First-principles data

Q: What does HSE06 + spin-orbit coupling give for electrons in tetragonal YOF in P4/nmm?
A: The maximum S²σ/τ at 300 K is 15 ×10¹⁰ W/(m K² s), the maximum S²σ/τ at 600 K is 45 ×10¹⁰ W/(m K² s) and the maximum S²σ/τ at 900 K is 71 ×10¹⁰ W/(m K² s).

Task: estimate the r²SCAN result for La3CuGeS7 in P63 (temp. 300 K).
Answer: frequency at 50% cumulative lattice thermal conductivity 37 cm^-1 and frequency at 90% cumulative lattice thermal conductivity 76 cm^-1

Task: estimate the r2SCAN+U result for ZnNi2IrO6 in R3.
Answer: vib. free energy (50 K) 66 meV per atom, vib. free energy (100 K) 65 meV per atom, vib. free energy (200 K) 57 meV per atom, vib. free energy (298 K) 41 meV per atom, vib. free energy (600 K) -42 meV per atom and vib. free energy (1000 K) -209 meV per atom

Task: estimate the HSE06 + spin-orbit coupling result for electrons in Li2CrO4 in R-3 (remark: The electrons are so heavy that they may hop rather than move in bands, which the calculation assumes).
Answer: Seebeck coefficient (1e+18 cm⁻³ doping, 300 K) -815 μV K⁻¹, Seebeck coefficient (1e+19 cm⁻³ doping, 300 K) -616 μV K⁻¹, Seebeck coefficient (1e+20 cm⁻³ doping, 300 K) -418 μV K⁻¹ and Seebeck coefficient (1e+21 cm⁻³ doping, 300 K) -220 μV K⁻¹

Q: What does r2SCAN + spin-orbit coupling give for holes in Sc2WO6 in P321 (remark: The holes are so heavy that they may hop rather than move in bands, which the calculation assumes)?
A: The Seebeck coefficient (1e+18 cm⁻³ doping, 600 K) is 825 μV K⁻¹, the Seebeck coefficient (1e+19 cm⁻³ doping, 600 K) is 627 μV K⁻¹, the Seebeck coefficient (1e+20 cm⁻³ doping, 600 K) is 428 μV K⁻¹ and the Seebeck coefficient (1e+21 cm⁻³ doping, 600 K) is 231 μV K⁻¹.

Q: What does r²SCAN give for Mg2Ge3O8 in C2/m?
A: The specific heat (300 K) is 0.584 kJ/(kg K).

Q: What does r2SCAN+rVV10 give for Sb4O5Br2 in P21/c?
A: The Sb–O nearest-neighbor distance is 1.92 Å and the Sb–Br nearest-neighbor distance is 2.96 Å.

Task: estimate the HSE06 + spin-orbit coupling result for electrons in SrTiV2O8 in C2/m.
Answer: maximum S²σ/τ at 300 K 6.9 ×10¹⁰ W/(m K² s), maximum S²σ/τ at 600 K 14 ×10¹⁰ W/(m K² s) and maximum S²σ/τ at 900 K 19 ×10¹⁰ W/(m K² s)

Task: estimate the r²SCAN result for In2SiO5 in Pnnm.
Answer: highest polar LO phonon frequency 970 cm^-1

Task: estimate the r²SCAN result for Ba3ScIrO6 in R-3c.
Answer: square root of the per-axis mean-square displacement (MSD) of Ba at 298 K 0.078 Å, square root of the per-axis mean-square displacement (MSD) of Sc at 298 K 0.066 Å, square root of the per-axis mean-square displacement (MSD) of Ir at 298 K 0.058 Å and square root of the per-axis mean-square displacement (MSD) of O at 298 K 0.083 Å

Task: estimate the r2SCAN + spin-orbit coupling result for electrons in MoO3 in Pna21.
Answer: Seebeck coefficient (1e+18 cm⁻³ doping, 300 K) -557 μV K⁻¹, Seebeck coefficient (1e+19 cm⁻³ doping, 300 K) -363 μV K⁻¹, Seebeck coefficient (1e+20 cm⁻³ doping, 300 K) -197 μV K⁻¹ and Seebeck coefficient (1e+21 cm⁻³ doping, 300 K) -71 μV K⁻¹

Q: What does PBEsol + spin-orbit coupling give for HfZr2N in Cmc21?
A: The phonon energy at 50% accumulation of the 77 K electrical resistivity is 16 meV.

Task: estimate the r2SCAN + spin-orbit coupling result for holes in stannite Cu2MgSnS4 (remark: The undoped crystal's own electrons and holes change the coefficient by 10 μV/K or more up to 10¹⁸ per cm³ at 600 K and up to 10¹⁹ at 900 K, and the second set's often at heavier doping and lower temperature too. Those values, of which some even have their sign reversed, hang on the gap, and on giving electrons and holes the same relaxation time. r2SCAN usually makes a gap too narrow. HSE06 gives these bands a gap of 1.47 eV).
Answer: Seebeck coefficient (1e+18 cm⁻³ doping, 900 K) -125 μV K⁻¹, Seebeck coefficient (1e+19 cm⁻³ doping, 900 K) 437 μV K⁻¹, Seebeck coefficient (1e+20 cm⁻³ doping, 900 K) 380 μV K⁻¹ and Seebeck coefficient (1e+21 cm⁻³ doping, 900 K) 198 μV K⁻¹

Task: estimate the r²SCAN result for AgIn3P2Se2 in P-4m2.
Answer: hole Fröhlich mass 0.53 m_e and electron Fröhlich mass 0.067 m_e

Q: What does r2SCAN + spin-orbit coupling give for electrons in SmCuP2 in I4/mmm (remark: The undoped crystal's own electrons and holes change the coefficient by 10 μV/K or more up to 10²¹ per cm³ at 300 K, up to 10²¹ at 600 K and up to 10²¹ at 900 K, and the second set's often at heavier doping and lower temperature too. Those values, of which some even have their sign reversed, hang on the overlap, and on giving electrons and holes the same relaxation time. r2SCAN can close a real gap. In the DFT code and without spin-orbit coupling, HSE06 gives these bands no gap)?
A: The maximum S²σ/τ at 300 K is 0.023 ×10¹⁰ W/(m K² s), the maximum S²σ/τ at 600 K is 1.2 ×10¹⁰ W/(m K² s) and the maximum S²σ/τ at 900 K is 3.8 ×10¹⁰ W/(m K² s).

Task: estimate the r²SCAN result for swedenborgite (NaBe4SbO7).
Answer: vib. free energy (50 K) 96 meV per atom, vib. free energy (100 K) 96 meV per atom, vib. free energy (200 K) 91 meV per atom, vib. free energy (298 K) 81 meV per atom, vib. free energy (600 K) 21 meV per atom and vib. free energy (1000 K) -110 meV per atom

Q: What does r²SCAN give for Sc2VCo3 in R-3m?
A: The temperature coefficient of resistance (TCR) at 300 K is 0.39 % per K, the 77 K resistivity is 1.8 μΩ cm, the resistivity of a 8 nm nanowire along the most favorable of the three axes at 300 K is 25 μΩ cm, the electronic mean free path λ at T = 300 K weighted by contribution to the current is 6.3 nm, the Drude lifetime τD at T = 300 K is 15 fs and the κel at 300 K from the Wiedemann–Franz relation is 42 W m-1 K-1.

Q: What does r2SCAN+U give for Zn3CoAl8O16 in P-4m2 (temp. 300 K)?
A: The lattice thermal conductivity is 28 W m-1 K-1, the κL (isotopically pure) is 28 W m-1 K-1, the κph with boundary scattering for 100 nm grains is 14 W m-1 K-1, the lattice contribution to the thermal diffusivity is 9.3 mm²/s, the constant-volume volumetric heat capacity ρc_v is 2.97 MJ/(m³ K) and the anharmonic phonon linewidth as a percentage of phonon frequency (weighted by heat capacity) is 0.79.

Task: estimate the HSE06 + spin-orbit coupling result for holes in glaserite-type K1.5Na0.5SeO4 in P-3m1 (remark: The holes are so heavy that they may hop rather than move in bands, which the calculation assumes).
Answer: Seebeck coefficient (1e+18 cm⁻³ doping, 900 K) 902 μV K⁻¹, Seebeck coefficient (1e+19 cm⁻³ doping, 900 K) 703 μV K⁻¹, Seebeck coefficient (1e+20 cm⁻³ doping, 900 K) 505 μV K⁻¹ and Seebeck coefficient (1e+21 cm⁻³ doping, 900 K) 306 μV K⁻¹

Task: estimate the r²SCAN result for LiDyS2 in R-3m.
Answer: static εr 18.8

Task: estimate the HSE result for Ag3InF8 in P1.
Answer: electronic part of the relative permittivity (εel) 4.82, real part of the refractive index 2.20, optical birefringence 1.039, sub-bandgap reflectance 0.140 and electronic polarizability 27.3 Å³ per formula unit

Task: estimate the r²SCAN result for CaTi(BO3)2 in R-3.
Answer: square root of the per-axis mean-square displacement (MSD) of Ca at 0 K 0.049 Å, square root of the per-axis mean-square displacement (MSD) of Ti at 0 K 0.039 Å, square root of the per-axis mean-square displacement (MSD) of B at 0 K 0.052 Å and square root of the per-axis mean-square displacement (MSD) of O at 0 K 0.056 Å

Task: estimate the r2SCAN and r2SCAN+rVV10 result for W2SeS3 in Pm (remark: signs depend on the cell's orientation).
Answer: electronic contribution to the Pockels coefficient r33 -0.65 pm/V, electronic contribution to the Pockels coefficient r21 0.47 pm/V, electronic contribution to the Pockels coefficient r62 0.47 pm/V, electronic contribution to the Pockels coefficient r11 -0.45 pm/V, electronic contribution to the Pockels coefficient r42 0.08 pm/V and electronic contribution to the Pockels coefficient r51 0.05 pm/V

Task: estimate the r2SCAN + spin-orbit coupling result for electrons in Ag5PTe2S4 in Amm2 (remark: The undoped crystal's own electrons and holes change the coefficient by 10 μV/K or more up to 10²⁰ per cm³ at 300 K, up to 10²⁰ at 600 K and up to 10²⁰ at 900 K, and the second set's often at heavier doping and lower temperature too. Those values hang on the overlap, and on giving electrons and holes the same relaxation time. r2SCAN can close a real gap. HSE06 gives these bands a gap of 0.16 eV).
Answer: maximum power factor divided by relaxation time at 600 K with a Seebeck coefficient magnitude of at least 100 μV/K 38 ×10¹⁰ W/(m K² s)

Q: What does r2SCAN+rVV10 give for Cu2CdIn2Se5 in Cm?
A: The Cu-projected ⟨ωph⟩ is 116 cm^-1, the Cd-projected ⟨ωph⟩ is 99 cm^-1, the In-projected ⟨ωph⟩ is 122 cm^-1 and the Se-projected ⟨ωph⟩ is 154 cm^-1.

Q: What does r²SCAN give for HfO2 in Pmn21 (at 300 K)?
A: The phonon frequency at 50% of cumulative κ_lat (grain size 100 nm) is 118 cm^-1 and the phonon frequency at 90% of cumulative κ_lat (grain size 100 nm) is 374 cm^-1.

Q: What does r²SCAN give for L12 PdCu3 in Pm-3m (at 300 K)?
A: The frequency at 50% cumulative lattice thermal conductivity is 96 cm^-1 and the frequency at 90% cumulative lattice thermal conductivity is 170 cm^-1.

Q: What does r²SCAN give for Ag2CdSiTeS3 in Cm (remark: signs depend on the cell's orientation)?
A: The piezoelectric stress coefficient e11 is 0.01 C/m2, the piezoelectric stress coefficient e12 is 0.07 C/m2, the piezoelectric stress coefficient e13 is 0.00 C/m2, the piezoelectric stress coefficient e15 is 0.29 C/m2, the piezoelectric stress coefficient e24 is -0.26 C/m2 and the piezoelectric stress coefficient e26 is -0.01 C/m2.

Task: estimate the r2SCAN + spin-orbit coupling result for electrons in rutile-type CaCl2.
Answer: Seebeck coefficient (1e+18 cm⁻³ doping, 900 K) -695 μV K⁻¹, Seebeck coefficient (1e+19 cm⁻³ doping, 900 K) -498 μV K⁻¹, Seebeck coefficient (1e+20 cm⁻³ doping, 900 K) -309 μV K⁻¹ and Seebeck coefficient (1e+21 cm⁻³ doping, 900 K) -171 μV K⁻¹

Q: What does r2SCAN+U give for LiMnFeO4 in Imma (temp. 300 K)?
A: The a-axis lattice thermal conductivity is 22 W m-1 K-1, the lattice thermal conductivity κl in the b direction is 18 W m-1 K-1 and the κph ∥ c is 19 W m-1 K-1.

Task: estimate the r2SCAN + spin-orbit coupling result for electrons in stannite Cu2ZnSiS4 in I-42m.
Answer: maximum S²σ/τ at 300 K 6.3 ×10¹⁰ W/(m K² s), maximum S²σ/τ at 600 K 28 ×10¹⁰ W/(m K² s) and maximum S²σ/τ at 900 K 63 ×10¹⁰ W/(m K² s)

Task: estimate the r2SCAN+U result for 12R-Ba4CeMn3O12 (temp. 300 K).
Answer: a-axis lattice thermal conductivity 2.9 W m-1 K-1, lattice thermal conductivity κl in the b direction 2.9 W m-1 K-1 and κph ∥ c 2.8 W m-1 K-1